First-principles data

Task: estimate the HISS result for the complex formed by Zn-site Al and a Ga monovacancy in monoclinic IGZO (InGaZnO4) [P2/m, #10] (with its cations ordered, net spin 1 μB at charge +1 and 0 μB at charge 0) (remark: one charge is never the lowest (negative U); such values missed their lab check).
Answer: classical (Franck-Condon) emission energy for radiative electron capture at charge +1 0.20 eV, vertical defect-to-conduction-band transition energy, initial charge 0 3.44 eV, classical (Franck-Condon) emission energy for radiative hole capture at charge 0 0.60 eV and vertical optical ionization energy, hole to the valence band, initial charge state +1 3.85 eV

Task: estimate the hybrid DFT (HSE06) result for Si-site Ag in low quartz (silica) (net spin 0 μB at charge -1 and 1 μB at charge -2) (remark: a lower electronic state was found; such energies were too low in their lab check).
Answer: classical (Franck-Condon) emission energy for radiative electron capture at charge -1 1.71 eV, vertical defect-to-conduction-band transition energy, initial charge -2 4.43 eV, classical (Franck-Condon) emission energy for radiative hole capture at charge -2 3.39 eV and vertical optical ionization energy, hole to the valence band, initial charge state -1 6.11 eV

Q: What does DFT (r2SCAN) give for a substitutional vanadium atom in cubic carbon (C) [Fd-3m, #227] (net spin 0 μB at charge +1 and 1 μB at charge 0) (remark: such energies were too low in their lab check)?
A: The classical (Franck-Condon) emission energy for radiative electron capture at charge +1 is 2.61 eV, the vertical defect-to-conduction-band transition energy, initial charge 0 is 3.69 eV, the classical (Franck-Condon) emission energy for radiative hole capture at charge 0 is 0.66 eV and the vertical optical ionization energy, hole to the valence band, initial charge state +1 is 1.75 eV.

Q: What does hybrid DFT (HSE06) give for a vacancy of Si in ZrSiO4 [I41/amd] (net spin 1 μB at charge -1 and 0 μB at charge -2, in a metastable form at charge -1) (remark: one charge is never the lowest (negative U); such energies were too low in their lab check)?
A: The classical (Franck-Condon) emission energy for radiative electron capture at charge -1 is 1.74 eV, the vertical defect-to-conduction-band transition energy, initial charge -2 is 5.27 eV, the classical (Franck-Condon) emission energy for radiative hole capture at charge -2 is 1.19 eV and the vertical optical ionization energy, hole to the valence band, initial charge state -1 is 4.72 eV.

Q: What does hybrid DFT (HSE06) give for the complex formed by a substitutional Pt atom and a substitutional Sb atom in diamond cubic silicon (net spin 0 μB at charge +1 and 1 μB at charge 0) (remark: such energies were too low in their lab check)?
A: The classical (Franck-Condon) emission energy for radiative electron capture at charge +1 is 0.44 eV, the vertical defect-to-conduction-band transition energy, initial charge 0 is 0.72 eV, the classical (Franck-Condon) emission energy for radiative hole capture at charge 0 is 0.42 eV and the vertical optical ionization energy, hole to the valence band, initial charge state +1 is 0.70 eV.

Task: estimate the hybrid DFT (HSE06) result for Sn-site Co in cassiterite (tin dioxide) (net spin 3 μB at charge 0 and 4 μB at charge -1, in a metastable form at charge 0) (remark: a lower electronic state was found; such energies were too low in their lab check).
Answer: classical (Franck-Condon) emission energy for radiative electron capture at charge 0 1.07 eV, vertical defect-to-conduction-band transition energy, initial charge -1 2.81 eV, classical (Franck-Condon) emission energy for radiative hole capture at charge -1 0.05 eV and vertical optical ionization energy, hole to the valence band, initial charge state 0 1.79 eV

Q: What does HISS give for Sn on Zr's site in monoclinic ZrO2 [P21/c] (net spin 1 μB at charge -1 and 0 μB at charge -2) (remark: one charge is never the lowest (negative U); the host also self-traps holes; such values missed their lab check)?
A: The classical (Franck-Condon) emission energy for radiative hole capture at charge -2 is 3.55 eV and the vertical optical ionization energy, hole to the valence band, initial charge state -1 is 5.97 eV.

Q: What does DFT (r2SCAN) give for the complex formed by Hf-site Nb and interstitial H in baddeleyite-type hafnium oxide (net spin 0 μB at charge +2 and 1 μB at charge +1, in a metastable form at charge +1) (remark: the pair isn't bound at some charges; such energies were too low in their lab check)?
A: The classical (Franck-Condon) emission energy for radiative electron capture at charge +2 is 0.79 eV and the vertical defect-to-conduction-band transition energy, initial charge +1 is 2.47 eV.